DFT results

Calculations on the Sn_Ga defect in D03 Fe3Ga (x_Sn = 25%) with r2SCAN yield a lattice constant a of 5.856 Å, a mean distance from the doped site to its 8 nearest neighbours of 2.604 Å and a change in volume per atom of 3.217 %. Calculations on the Fe_Al defect (next to 2 As and 2 P) in In6Al2P5As3 (space group P1) (1 out of 4) with r2SCAN yield a lattice constant a of 4.148 Å, a lattice constant b of 7.182 Å, a lattice constant c of 14.37 Å, a mean distance from the doped site to its 4 nearest neighbours of 2.419 Å and a change in volume per atom of -0.173 %.